Simulation summary

At the HSE06 level, a neutral Se-on-S antisite (site 1 of 5) in CdZn5S5Se in Cm (36-atom cell, from the pure elements) (remark: doubtful: it includes the strain energy of another functional's geometry) shows a defect formation energy of 0.30 eV. At the PBEsol level, a neutral Te vacancy in SnCr2Te4 in I41/amd (28-atom cell, from the pure elements) shows a defect formation energy of 1.81 eV. According to TM, neutral Y on the Zn site (YZn) in Zn<sub>4</sub>IrY in F-43m, #216 (pure-element reservoirs, 24-atom supercell) (remark: doubtful: it includes the strain energy of another functional's geometry) has a defect formation energy of 3.40 eV. According to LDA, the neutral Ge vacancy (VGe) in Mg<sub>4</sub>BaGe<sub>2</sub>Si in P4/mmm, #123 (pure-element reservoirs, 32-atom supercell) (remark: doubtful: it includes the strain energy of another functional's geometry) has a defect formation energy of 1.94 eV. At the PBEsol level, the neutral Mo vacancy (VMo) (site 3 of 3) in Mo<sub>5</sub>WN<sub>6</sub> in R32, #155 (pure-element reservoirs, 48-atom supercell) shows a defect formation energy of -0.73 eV. At the MACE-MPA-0 (machine-learned potential) level, a neutral As vacancy (site 1 of 6) in InAl3PAs3 in P3m1 (48-atom cell, from the pure elements) shows a defect formation energy of 2.87 eV. At the r2SCAN level, the neutral In vacancy (VIn) in InAu<sub>4</sub> in C2/m, #12 (30-atom cell, In-rich growth conditions) shows a defect formation energy of 1.08 eV. According to r2SCAN+SOC, a neutral W vacancy (next to 8 Mo) in W3Mo4 in I4/mmm (35-atom cell, W-rich) has a defect formation energy of 3.23 eV.